We ran GGA-PBEsol on monoclinic F3InMn (100) [C2/m, #12] (thickness t = 16.2 Å) (remark: not the ground state) and found that its largest spin moment on one atom is 4.289 μB. When Pb_Na in tetragonal HgNa2Se2 [I4/mmm, #139] (site fraction 1/10) is calculated with optB86b-vdW, the computed widest gap near the Fermi level is 0.724 eV and the computed gap between filled and empty levels is 0.000 eV. When Pt_Pd (site 2 of 5) in tetragonal HfIn3Pd12 [P4/mmm, #123] (site fraction 1/24) is calculated with PET-OMAD-S (machine-learned potential), the substitution energy is 0.08 eV. When Co_Si (4-fold site) in hexagonal Pt2Si3 [P63/mmc, #194] (site fraction 1/18) is calculated with GGA-PBEsol, the substitution energy is 1.10 eV. When monoclinic Al3As5Ga6Sb3Te [Cm, #8] (two solute atoms near each other) is calculated with r²SCAN, the shortest distance between the two Te atoms is 4.135 Å. We ran GGA-PBEsol on a (010) surface slab of OsTe2 (osmium ditelluride) (≈13-Å-thick layer) and found that its lattice constant a is 4.058 Å, its lattice constant b is 5.263 Å, its mean distance to the nearest neighbour is 2.584 Å and its height between the outermost atoms is 11.44 Å. When HfZr3Pd2 [P4mm] is calculated with GGA-PBEsol, the lowest optical phonon at the zone centre (negative if imaginary) is 71.61 cm⁻¹. We ran HSEsol on orthorhombic Ca2MgO3 (001) [Immm, #71] (thickness t = 14.6 Å) and found that its electron affinity is 0.92 eV. We ran r²SCAN on orthorhombic Rh2Sn (001) [Pnma, #62] (thickness t = 12.0 Å) and found that its mean distance to the nearest neighbour is 2.644 Å, its distance between the film's outermost nuclei is 10.58 Å and its shortest distance between two atoms is 2.516 Å. When tetragonal Cu4Pt5W (110) [P4/mmm, #123] (thickness t = 7.8 Å) is calculated with r²SCAN, the surface energy is 2.18 J/m2. We ran GGA-PBEsol on tetragonal PdZn2Zr3 (101) [P4/mmm, #123] (thickness t = 12.5 Å) and found that its density of states within about 0.2 eV of the Fermi level is 0.870 states/eV per atom. We ran r²SCAN on the (110) surface of Pd2Au6Al [C2/m] (5.8 Å film) and found that its work function is 4.75 eV. When the (100) surface of monoclinic GaI2 (gallium diiodide) [C2, #5] (thickness t = 12.4 Å) is calculated with r²SCAN+rVV10, the ionization energy is 6.60 eV. When tetragonal Pd3Ta2 [I4/mmm, #139] is calculated with GGA-PBEsol (remark: without LO-TO splitting), the highest zone-center phonon frequency is 202 cm-1. When the (100) surface of Sr2Ga3 [Fdd2] (13.0 Å film) is calculated with GGA-PBEsol, the work function is 2.63 eV. We ran HSE on tetragonal AuORb [I4/mmm, #139] and found that its volume is 24.7 Å³/atom.